Simulation summary

## Rb2NaNbOF5 (I4mm)
HSE06 results
calculated E_g^dir: 3.27 eV

## InHfIrO6 (P42nm)
HSE06 results
calculated E_g^dir: 1.86 eV

## Ba4BrSbSe2 (No. 139)
HSE06 results
calculated E_g^dir: 1.14 eV
calculated band gap with SOC: 0.96 eV
calculated direct gap E_g,dir with spin-orbit coupling included: 1.00 eV

## F6FeSn2 (No. 2)
HSE06 results
calculated E_g^dir: 3.86 eV
calculated band gap with SOC: 3.82 eV